Relaxed structures from a DFT study of EtOH adsorbed on α-cristobalite SiO2(101) with 4.9 OCH3 per nm²

They can include metastable forms and reference structures, such as a clean host or a free molecule. Learned potentials proposed many of the starting structures, and made any amorphous part.

A slab (C10H38O65Si32), relaxed in r2SCAN+rVV10 with the first 40 atoms held:
145
Lattice="12.8567 0 0 -2.0524 12.6918 0 0 0 31" pbc="T T F"
H 7.08 2.814 5
H 3.353 5.987 5
H -0.375 9.16 5
H 8.755 12.333 5
H 1.73 0.184 5.474
H 10.859 3.357 5.474
H 7.132 6.53 5.474
H 3.405 9.703 5.474
O 5.86 1.102 6.332
O 2.133 4.275 6.332
O 11.262 7.448 6.332
O 7.535 10.621 6.332
Si 6.589 2.542 6.355
Si 2.862 5.715 6.355
Si -0.866 8.888 6.355
Si 8.264 12.061 6.355
Si 2.254 0.294 6.843
O 9.267 0.518 6.773
Si 11.383 3.467 6.843
O 5.539 3.691 6.773
Si 7.656 6.64 6.843
O 1.812 6.864 6.773
Si 3.929 9.813 6.843
O 10.941 10.037 6.773
O 0 2.816 6.898
O 9.129 5.989 6.898
O 5.402 9.162 6.898
O 1.675 12.335 6.898
Si 5.232 0.017 7.345
O 2.383 1.84 7.29
Si 1.505 3.19 7.345
O 11.512 5.013 7.29
Si 10.634 6.363 7.345
O 7.785 8.186 7.29
Si 6.907 9.536 7.345
O 4.058 11.358 7.29
O 7.806 2.577 7.414
O 4.078 5.75 7.414
O 0.351 8.923 7.414
O 9.48 12.096 7.414
Si 9.102 1.719 7.84
Si 5.377 4.892 7.841
Si 1.649 8.063 7.843
Si 10.78 11.237 7.849
O 10.409 2.67 7.867
O 6.679 5.848 7.865
O 2.952 9.019 7.865
O -0.776 12.195 7.864
O 5.263 0.649 8.832
O 1.539 3.812 8.841
O 10.666 7.003 8.828
O 6.939 10.174 8.83
O 8.87 1.127 9.322
O 5.184 4.286 9.322
O 1.45 7.446 9.32
O 10.606 10.643 9.339
Si 4.705 0.389 10.322
O 0.26 2.112 10.345
Si 0.99 3.551 10.336
O 9.366 5.292 10.297
Si 10.11 6.727 10.317
O 5.596 8.488 10.294
Si 6.372 9.904 10.316
O 1.879 11.663 10.324
O 3.688 1.572 10.735
O 9.069 7.883 10.74
O 5.348 11.075 10.737
O 10.973 0.599 10.822
Si 9.508 1.274 10.795
Si 5.814 4.463 10.798
O -0.045 4.714 10.753
Si 2.071 7.612 10.802
Si -1.66 10.801 10.838
O 7.278 3.79 10.884
O 3.539 6.945 10.891
O -0.185 10.157 10.957
O 9.668 2.823 11.232
O 5.959 6.022 11.192
O 2.218 9.174 11.183
Si 12.462 1.006 11.316
Si 8.791 4.179 11.313
Si 5.051 7.354 11.302
Si 1.345 10.525 11.337
O -1.552 12.354 11.269
O 5.922 0.43 11.384
O 2.2 3.596 11.412
O 11.329 6.771 11.375
O 7.583 9.927 11.384
O 8.539 0.515 11.84
Si 3.519 2.764 11.815
O 4.825 3.719 11.834
Si -0.234 5.919 11.823
O 1.088 6.86 11.839
Si 8.884 9.078 11.82
O 10.201 10.021 11.841
Si 5.165 12.267 11.819
O 12.422 1.626 12.811
O 8.866 4.8 12.806
O 5.145 7.951 12.805
O 1.52 11.095 12.841
O 3.311 2.216 13.33
O -0.528 5.396 13.32
O 8.607 8.543 13.318
O 4.889 11.735 13.319
H 10.548 1.3 13.651
H 9.837 6.92 13.749
H 2.557 9.504 13.7
H 6.047 10.053 13.723
H 4.564 0.615 13.775
C 11.598 1.055 13.829
H 0.474 3.635 13.782
H 5.319 2.223 13.904
H 6.35 6.639 13.874
H 9.654 12.657 13.863
H 8.564 3.111 14
H 10.206 3.812 14.036
C 9.14 4.042 13.98
C 5.386 7.147 13.957
C 1.871 10.31 13.975
C 4.404 1.652 14.073
C 0.418 4.674 14.112
H 1.41 5.13 14.052
H 4.593 6.405 14.092
C 9.61 7.92 14.12
H 10.527 8.516 14.13
C 5.876 11.062 14.101
H 6.822 11.611 14.095
H -0.855 12.416 14.275
H 0.974 9.887 14.436
H 1.874 1.86 14.579
H 2.372 10.962 14.691
H 11.925 1.469 14.781
H 8.859 4.649 14.841
H 5.404 7.808 14.823
H 4.135 1.699 15.128
H 0.076 4.702 15.146
H 9.221 7.851 15.136
H 5.504 11.009 15.125
C 1.592 0.06 15.243
H 0.596 12.457 15.273
O 1.471 1.472 15.37
H -1.115 11.015 16.332
C -1.207 12.102 16.384
H 10.59 12.359 16.353
H -0.805 12.438 17.341

A slab (C10H38O65Si32), relaxed in r2SCAN+rVV10 with the first 40 atoms held:
145
Lattice="12.8567 0 0 -2.0524 12.6918 0 0 0 31" pbc="T T F"
H 7.08 2.814 5
H 3.353 5.987 5
H -0.375 9.16 5
H 8.755 12.333 5
H 1.73 0.184 5.474
H 10.859 3.357 5.474
H 7.132 6.53 5.474
H 3.405 9.703 5.474
O 5.86 1.102 6.332
O 2.133 4.275 6.332
O 11.262 7.448 6.332
O 7.535 10.621 6.332
Si 6.589 2.542 6.355
Si 2.862 5.715 6.355
Si -0.866 8.888 6.355
Si 8.264 12.061 6.355
Si 2.254 0.294 6.843
O 9.267 0.518 6.773
Si 11.383 3.467 6.843
O 5.539 3.691 6.773
Si 7.656 6.64 6.843
O 1.812 6.864 6.773
Si 3.929 9.813 6.843
O 10.941 10.037 6.773
O 0 2.816 6.898
O 9.129 5.989 6.898
O 5.402 9.162 6.898
O 1.675 12.335 6.898
Si 5.232 0.017 7.345
O 2.383 1.84 7.29
Si 1.505 3.19 7.345
O 11.512 5.013 7.29
Si 10.634 6.363 7.345
O 7.785 8.186 7.29
Si 6.907 9.536 7.345
O 4.058 11.358 7.29
O 7.806 2.577 7.414
O 4.078 5.75 7.414
O 0.351 8.923 7.414
O 9.48 12.096 7.414
Si 9.106 1.719 7.843
Si 5.376 4.89 7.841
Si 1.65 8.065 7.847
Si 10.778 11.237 7.843
O 10.407 2.676 7.866
O 6.678 5.847 7.865
O 2.952 9.022 7.865
O -0.774 12.191 7.866
O 5.251 0.666 8.822
O 1.534 3.819 8.834
O 10.676 7.003 8.827
O 6.915 10.173 8.835
O 8.931 1.12 9.333
O 5.183 4.267 9.316
O 1.465 7.473 9.336
O 10.571 10.63 9.322
Si 4.747 0.414 10.331
O 0.245 2.124 10.345
Si 0.99 3.557 10.33
O 9.354 5.313 10.3
Si 10.113 6.74 10.315
Si 6.396 9.912 10.343
O 5.642 8.486 10.36
O 1.996 11.651 10.381
O -0.047 4.719 10.747
O 9.083 7.909 10.72
Si 9.559 1.294 10.811
O 3.689 1.551 10.764
Si 5.822 4.438 10.79
Si 2.087 7.623 10.822
O -0.154 10.131 10.822
Si -1.634 10.778 10.792
O 5.364 11.064 10.808
O 11.025 0.63 10.925
O 7.289 3.77 10.869
O 3.559 6.967 10.895
O 9.691 2.848 11.224
O 5.977 5.998 11.166
O -1.485 12.331 11.206
O 6.011 0.528 11.328
Si 8.791 4.189 11.307
Si 5.077 7.328 11.331
O 2.221 9.175 11.259
Si 1.336 10.526 11.323
Si 12.549 0.989 11.352
O 2.217 3.615 11.382
O 11.33 6.776 11.378
O 7.643 9.976 11.372
O 8.599 0.506 11.849
Si 3.515 2.767 11.824
O 4.84 3.699 11.835
Si -0.23 5.923 11.817
O 1.097 6.853 11.841
Si 8.923 9.095 11.817
O 10.269 10.001 11.837
Si 5.186 12.304 11.835
O 8.857 4.797 12.807
O 1.317 11.128 12.828
O -0.196 1.536 12.87
O 5.161 7.838 12.861
H 8.056 12.078 12.941
O 3.247 2.252 13.33
O -0.517 5.392 13.316
O 8.618 8.523 13.291
O 4.827 11.873 13.341
H 4.351 0.528 13.722
H 1.427 0.561 13.73
H 0.631 3.704 13.72
H 6.591 6.572 13.689
H 9.917 6.971 13.778
H -0.338 10.332 13.808
H 6.239 10.386 13.78
O 8.379 11.844 13.819
C 0.382 0.788 13.945
C 0.749 10.412 13.919
H 8.444 3.155 14.03
H 10.155 3.652 13.95
C 9.123 4.011 13.964
C 5.677 7.103 13.963
H 1.175 9.407 13.998
H 4.529 9.931 13.966
C 4.227 1.547 14.094
H 5.193 2.059 14.06
C 0.463 4.712 14.101
H 1.411 5.258 14.102
C 5.252 10.737 14.09
H 10.623 12.56 14.11
C 9.596 7.946 14.15
H 10.466 8.601 14.243
H 4.933 6.389 14.328
H 10.501 1.114 14.5
H 8.917 0.331 14.613
C 9.995 0.164 14.722
H 0.333 1.413 14.838
H 8.976 4.647 14.837
H 5.911 7.816 14.755
H 0.971 10.964 14.833
H 3.878 1.516 15.126
H 0.084 4.655 15.121
H 9.139 7.826 15.133
H 5.299 11.033 15.139
C 8.268 12.397 16.124
H 9.342 12.234 16.237
H 7.759 11.456 16.342
H 10.006 0.45 16.856

A slab (C10H38O65Si32), relaxed in r2SCAN+rVV10 with the first 40 atoms held:
145
Lattice="12.8567 0 0 -2.0524 12.6918 0 0 0 31" pbc="T T F"
H 7.08 2.814 5
H 3.353 5.987 5
H -0.375 9.16 5
H 8.755 12.333 5
H 1.73 0.184 5.474
H 10.859 3.357 5.474
H 7.132 6.53 5.474
H 3.405 9.703 5.474
O 5.86 1.102 6.332
O 2.133 4.275 6.332
O 11.262 7.448 6.332
O 7.535 10.621 6.332
Si 6.589 2.542 6.355
Si 2.862 5.715 6.355
Si -0.866 8.888 6.355
Si 8.264 12.061 6.355
Si 2.254 0.294 6.843
O 9.267 0.518 6.773
Si 11.383 3.467 6.843
O 5.539 3.691 6.773
Si 7.656 6.64 6.843
O 1.812 6.864 6.773
Si 3.929 9.813 6.843
O 10.941 10.037 6.773
O 0 2.816 6.898
O 9.129 5.989 6.898
O 5.402 9.162 6.898
O 1.675 12.335 6.898
Si 5.232 0.017 7.345
O 2.383 1.84 7.29
Si 1.505 3.19 7.345
O 11.512 5.013 7.29
Si 10.634 6.363 7.345
O 7.785 8.186 7.29
Si 6.907 9.536 7.345
O 4.058 11.358 7.29
O 7.806 2.577 7.414
O 4.078 5.75 7.414
O 0.351 8.923 7.414
O 9.48 12.096 7.414
Si 9.101 1.718 7.843
Si 5.377 4.892 7.844
Si 1.651 8.065 7.846
Si 10.778 11.238 7.843
O 10.408 2.67 7.867
O 6.68 5.846 7.865
O 2.953 9.02 7.864
O -0.775 12.193 7.866
O 5.269 0.659 8.828
O 1.536 3.813 8.838
O 10.664 6.991 8.835
O 6.945 10.171 8.83
O 8.88 1.115 9.322
O 5.179 4.292 9.328
O 1.458 7.476 9.335
O 10.577 10.637 9.327
Si 4.7 0.36 10.307
O 0.219 2.119 10.324
Si 0.981 3.545 10.329
O 9.349 5.286 10.307
Si 10.103 6.716 10.322
O 5.617 8.455 10.273
Si 6.37 9.884 10.31
O 1.916 11.611 10.256
O 3.659 1.515 10.736
O -0.044 4.716 10.747
O 9.069 7.88 10.741
O 5.337 11.05 10.724
Si 9.494 1.26 10.806
Si 5.79 4.444 10.816
Si 2.062 7.641 10.827
Si -1.686 10.798 10.819
O 10.962 0.589 10.867
O 7.262 3.786 10.9
O 3.53 6.977 10.927
O -0.213 10.148 10.927
O 9.65 2.811 11.233
O 5.919 5.997 11.241
O 2.192 9.198 11.242
O -1.553 12.352 11.244
Si 12.462 1.006 11.31
Si 8.776 4.169 11.321
Si 5.054 7.36 11.319
Si 1.306 10.547 11.311
O 5.903 0.391 11.386
O 2.192 3.562 11.398
O 11.313 6.753 11.391
O 7.574 9.917 11.387
O 8.518 0.493 11.84
Si 3.497 2.712 11.819
O 4.81 3.66 11.83
Si -0.236 5.913 11.823
O 1.071 6.868 11.839
Si 8.877 9.073 11.821
O 10.188 10.028 11.84
Si 5.152 12.232 11.815
O 12.49 1.623 12.809
O 8.874 4.773 12.821
O 5.178 8.014 12.791
O 1.423 11.198 12.787
O 3.251 2.165 13.319
O -0.502 5.372 13.323
O 8.614 8.537 13.321
O 4.875 11.676 13.307
H -0.437 10.729 13.613
H 0.601 3.657 13.739
H 0.049 12.442 13.692
H 4.591 0.638 13.792
H 9.798 6.881 13.752
H 6.184 10.117 13.751
C 0.406 11.412 13.759
H 10.839 0.93 13.865
C 11.932 0.927 13.917
H 2.759 7.916 13.889
H 8.498 3.11 14.028
H 10.197 3.654 13.958
C 9.156 3.984 13.972
H 1.462 5.191 14.011
H 4.774 6.388 14.042
C 5.405 7.282 13.994
H 3.204 10.216 14.031
H 10.228 12.581 13.953
C 4.291 1.628 14.139
H 5.164 2.286 14.139
C 0.494 4.687 14.084
H 6.455 6.988 14.056
C 9.615 7.896 14.111
H 10.554 8.457 14.087
H 1.312 8.89 14.141
C 5.891 11.096 14.133
H 6.769 11.747 14.173
C 2.266 8.593 14.598
H 0.844 11.234 14.742
H 12.247 1.437 14.827
H 5.152 7.94 14.825
H 8.99 4.607 14.85
O 3.081 9.727 14.855
H 0.171 4.691 15.126
H 9.25 7.86 15.137
H 5.47 10.981 15.13
H 3.902 1.551 15.154
H 1.369 7.025 15.764
C 2.015 7.891 15.912
H 2.954 7.554 16.354
H 1.532 8.569 16.618

A slab (C10H38O65Si32), relaxed in r2SCAN+rVV10 with the first 40 atoms held:
145
Lattice="12.8567 0 0 -2.0524 12.6918 0 0 0 31" pbc="T T F"
H 7.08 2.814 5
H 3.353 5.987 5
H -0.375 9.16 5
H 8.755 12.333 5
H 1.73 0.184 5.474
H 10.859 3.357 5.474
H 7.132 6.53 5.474
H 3.405 9.703 5.474
O 5.86 1.102 6.332
O 2.133 4.275 6.332
O 11.262 7.448 6.332
O 7.535 10.621 6.332
Si 6.589 2.542 6.355
Si 2.862 5.715 6.355
Si -0.866 8.888 6.355
Si 8.264 12.061 6.355
Si 2.254 0.294 6.843
O 9.267 0.518 6.773
Si 11.383 3.467 6.843
O 5.539 3.691 6.773
Si 7.656 6.64 6.843
O 1.812 6.864 6.773
Si 3.929 9.813 6.843
O 10.941 10.037 6.773
O 0 2.816 6.898
O 9.129 5.989 6.898
O 5.402 9.162 6.898
O 1.675 12.335 6.898
Si 5.232 0.017 7.345
O 2.383 1.84 7.29
Si 1.505 3.19 7.345
O 11.512 5.013 7.29
Si 10.634 6.363 7.345
O 7.785 8.186 7.29
Si 6.907 9.536 7.345
O 4.058 11.358 7.29
O 7.806 2.577 7.414
O 4.078 5.75 7.414
O 0.351 8.923 7.414
O 9.48 12.096 7.414
Si 9.104 1.717 7.844
Si 5.377 4.893 7.846
Si 1.648 8.066 7.841
Si 10.778 11.237 7.845
O 10.406 2.674 7.866
O 6.681 5.847 7.865
O 2.954 9.018 7.867
O -0.775 12.192 7.865
O 5.266 0.655 8.83
O 1.539 3.824 8.832
O 10.662 6.982 8.838
O 6.944 10.175 8.829
O 8.907 1.106 9.323
O 5.183 4.312 9.338
O 1.431 7.474 9.325
O 10.578 10.633 9.327
Si 4.708 0.363 10.315
O 0.202 2.126 10.289
Si 0.973 3.545 10.316
Si 10.118 6.728 10.335
O 5.707 8.434 10.312
Si 6.408 9.891 10.323
O 1.908 11.622 10.277
O 9.355 5.303 10.36
O 3.664 1.512 10.749
O -0.05 4.716 10.741
O 5.35 11.032 10.748
Si 9.522 1.256 10.809
Si 5.784 4.453 10.831
O 3.545 6.96 10.828
Si 2.074 7.621 10.797
O 9.096 7.9 10.752
Si -1.65 10.792 10.807
O 10.993 0.597 10.898
O 7.261 3.807 10.911
O -0.181 10.124 10.872
O 9.66 2.815 11.215
O 2.212 9.169 11.243
O -1.506 12.351 11.209
Si 12.508 1 11.305
Si 8.778 4.16 11.34
O 5.903 5.995 11.303
Si 5.038 7.364 11.314
Si 1.327 10.521 11.302
O 5.92 0.392 11.382
O 2.184 3.565 11.385
O 11.343 6.769 11.39
O 7.628 9.961 11.379
O 8.536 0.492 11.833
Si 3.483 2.714 11.82
O 4.802 3.653 11.83
Si -0.214 5.915 11.817
O 1.112 6.845 11.836
Si 8.913 9.098 11.831
Si 5.168 12.235 11.82
O 10.237 10.034 11.851
O -0.25 1.616 12.8
O 5.021 8.048 12.777
O 1.393 11.164 12.787
O 8.848 4.691 12.877
O 3.213 2.194 13.326
O -0.478 5.386 13.32
O 8.617 8.561 13.32
O 4.895 11.706 13.321
H 4.401 0.533 13.731
H 0.711 3.728 13.736
H 9.913 6.973 13.712
H 10.513 3.808 13.76
H 4.299 6.404 13.847
H 6.068 10.039 13.755
H 0.894 0.279 13.903
C 9.445 3.93 13.938
C 4.302 7.498 13.874
H 3.269 7.856 13.861
C -0.054 0.82 13.965
H 8.971 2.949 14.023
H 7.482 5.835 13.96
H 1.097 9.467 13.971
C 1.628 10.424 13.979
H 11.985 0.105 14.096
C 4.209 1.538 14.111
H 5.145 2.105 14.11
H 5.525 4.594 14.106
C 0.519 4.736 14.109
H 1.454 5.304 14.101
H 2.7 10.245 14.098
C 5.891 11.054 14.113
H 6.831 11.612 14.093
C 9.578 7.914 14.154
H 10.447 8.56 14.314
H -0.027 1.491 14.823
O 6.992 5.903 14.791
H 4.795 7.814 14.793
H 1.269 11.018 14.819
H 6.885 3.83 14.932
H 9.286 4.49 14.86
C 6.23 4.713 14.94
H 3.834 1.475 15.133
H 0.145 4.682 15.132
H 9.094 7.706 15.107
H 5.522 11.019 15.138
C 5.486 4.787 16.252
H 4.818 5.651 16.266
H 4.888 3.887 16.404
H 6.185 4.887 17.083

A slab (C8H32O64Si32), relaxed in r2SCAN+rVV10 with the first 40 atoms held:
136
Lattice="12.8567 0 0 -2.0524 12.6918 0 0 0 27" pbc="T T F"
H 7.08 2.814 5
H 3.353 5.987 5
H -0.375 9.16 5
H 8.755 12.333 5
H 1.73 0.184 5.474
H 10.859 3.357 5.474
H 7.132 6.53 5.474
H 3.405 9.703 5.474
O 5.86 1.102 6.332
O 2.133 4.275 6.332
O 11.262 7.448 6.332
O 7.535 10.621 6.332
Si 6.589 2.542 6.355
Si 2.862 5.715 6.355
Si -0.866 8.888 6.355
Si 8.264 12.061 6.355
Si 2.254 0.294 6.843
O 9.267 0.518 6.773
Si 11.383 3.467 6.843
O 5.539 3.691 6.773
Si 7.656 6.64 6.843
O 1.812 6.864 6.773
Si 3.929 9.813 6.843
O 10.941 10.037 6.773
O 0 2.816 6.898
O 9.129 5.989 6.898
O 5.402 9.162 6.898
O 1.675 12.335 6.898
Si 5.232 0.017 7.345
O 2.383 1.84 7.29
Si 1.505 3.19 7.345
O 11.512 5.013 7.29
Si 10.634 6.363 7.345
O 7.785 8.186 7.29
Si 6.907 9.536 7.345
O 4.058 11.358 7.29
O 7.806 2.577 7.414
O 4.078 5.75 7.414
O 0.351 8.923 7.414
O 9.48 12.096 7.414
Si 9.104 1.718 7.844
Si 5.377 4.891 7.844
Si 1.65 8.064 7.844
Si 10.779 11.237 7.844
O 10.407 2.674 7.865
O 6.679 5.848 7.865
O 2.952 9.02 7.865
O -0.775 12.193 7.865
O 5.26 0.653 8.83
O 1.533 3.826 8.831
O 10.661 7 8.831
O 6.934 10.173 8.831
O 8.91 1.115 9.327
O 5.183 4.288 9.327
O 1.456 7.462 9.327
O 10.585 10.634 9.327
Si 4.69 0.406 10.319
O 0.188 2.161 10.319
Si 0.962 3.579 10.319
O 9.317 5.333 10.319
Si 10.092 6.752 10.319
O 5.59 8.507 10.319
Si 6.364 9.925 10.319
O 1.863 11.68 10.319
O 3.67 1.587 10.723
O -0.057 4.76 10.724
O 9.072 7.933 10.725
O 5.345 11.106 10.725
Si 9.519 1.291 10.814
Si 5.791 4.465 10.814
Si 2.064 7.638 10.814
Si -1.663 10.811 10.814
O 10.984 0.623 10.919
O 7.256 3.797 10.92
O 3.529 6.97 10.919
O -0.198 10.143 10.919
O 9.667 2.854 11.2
O 5.939 6.027 11.201
O 2.212 9.2 11.201
O -1.515 12.373 11.201
Si 12.501 1.022 11.323
Si 8.774 4.194 11.322
Si 5.046 7.368 11.323
Si 1.319 10.541 11.323
O 5.902 0.444 11.386
O 2.174 3.616 11.387
O 11.303 6.789 11.387
O 7.576 9.963 11.387
O 8.52 0.55 11.844
Si 3.48 2.772 11.814
O 4.793 3.723 11.844
Si -0.247 5.945 11.814
O 1.065 6.896 11.844
Si 8.882 9.118 11.814
O 10.195 10.069 11.844
Si 5.154 12.291 11.814
O -0.247 1.608 12.829
O 8.884 4.779 12.829
O 5.155 7.953 12.83
O 1.428 11.127 12.83
O 3.205 2.221 13.307
O -0.523 5.396 13.308
O 8.606 8.569 13.308
O 4.877 11.742 13.307
H 4.387 0.559 13.721
H 0.655 3.731 13.723
H 9.779 6.902 13.723
H 6.054 10.076 13.72
H 0.989 0.293 13.86
H 10.129 3.469 13.854
H 6.399 6.643 13.856
H 2.669 9.814 13.856
C 0.028 0.802 13.971
C 9.166 3.973 13.969
C 5.436 7.147 13.969
C 1.709 10.322 13.971
H 12.096 0.06 14.128
C 4.197 1.566 14.096
H 5.134 2.131 14.094
H 8.382 3.226 14.126
C 0.47 4.74 14.096
H 1.408 5.302 14.091
H 4.651 6.401 14.127
C 9.598 7.911 14.095
H 10.538 8.47 14.088
H 0.922 9.58 14.132
C 5.868 11.084 14.096
H 6.806 11.646 14.095
H 0.073 1.462 14.837
H 9.21 4.631 14.836
H 5.48 7.806 14.837
H 1.758 10.983 14.836
H 3.82 1.509 15.117
H 0.095 4.686 15.118
H 9.224 7.859 15.118
H 5.49 11.027 15.117
